Simulation summary

compound; symmetry; system; functional; remark; result
lanthanum scandium vanadium sulfide (La2ScVS6); P21/c; at 600 K; r²SCAN; -; "median free path of the heat carriers 14 nm; median group velocity vg of the heat carriers 2.4 km s⁻¹; median lifetime of heat-carrying phonons 5.5 ps"
bismuth chromium oxide (Bi6Cr2O15); Ccc2; -; HSE06; -; "electronic contribution to the dielectric constant 4.54; refractive index 2.13; n_max − n_min 0.094; sub-gap reflectivity R 0.130; electronic contribution to the polarizability 47.5 Å³ per formula unit"
beta-GaS; P63/mmc; -; r²SCAN; -; "hole polaron coupling constant α 0.74; electron polaron coupling constant α 0.64"
strontium aluminum sulfide (SrAl4S7); Pmn21; -; r²SCAN; signs depend on the cell's orientation; "electronic contribution to the Pockels coefficient r33 1.09 pm/V; electronic contribution to the Pockels coefficient r23 -0.38 pm/V; electronic contribution to the Pockels coefficient r13 -0.39 pm/V; electronic contribution to the Pockels coefficient r51 -0.39 pm/V; electronic contribution to the Pockels coefficient r42 -0.38 pm/V"
palladium hafnium fluoride (PdHfF6); Fm-3m; -; HSE06; -; "electronic contribution to the dielectric constant 2.16; refractive index 1.47; n_max − n_min 0.000; sub-gap reflectivity R 0.036; electronic contribution to the polarizability 9.62 Å³ per formula unit"
strontium magnesium tungsten nitride (SrMg2WN4); Pmn21; conduction electrons; HSE06 + SOC; -; "maximum power factor per unit relaxation time (PF/τ) at 300 K 4.2 ×10¹⁰ W/(m K² s); maximum power factor per unit relaxation time (PF/τ) at 600 K 11 ×10¹⁰ W/(m K² s); maximum power factor per unit relaxation time (PF/τ) at 900 K 19 ×10¹⁰ W/(m K² s)"
strontium chromium nitride (Sr3CrN3); P63/m; -; r²SCAN; -; "one-dimensional r.m.s. amplitude of vibration of strontium atoms at 298 K 0.092 Å; one-dimensional r.m.s. amplitude of vibration of chromium atoms at 298 K 0.078 Å; one-dimensional r.m.s. amplitude of vibration of nitrogen atoms at 298 K 0.097 Å"
BiCuPtS3; P212121; electrons; r²SCAN + SOC; The undoped crystal's own electrons and holes change the coefficient by 10 μV/K or more up to 10¹⁹ per cm³ at 600 K and up to 10²⁰ at 900 K, and the second set's often at heavier doping and lower temperature too. Those values hang on the gap, and on giving electrons and holes the same relaxation time. r2SCAN usually makes a gap too narrow. HSE06 gives these bands a gap of 0.96 eV; "Seebeck coefficient α for a doping density of 1e+18/cm³ at 900 K -65 uV/K; Seebeck coefficient α for a doping density of 1e+19/cm³ at 900 K -137 uV/K; Seebeck coefficient α for a doping density of 1e+20/cm³ at 900 K -264 uV/K; Seebeck coefficient α for a doping density of 1e+21/cm³ at 900 K -121 uV/K"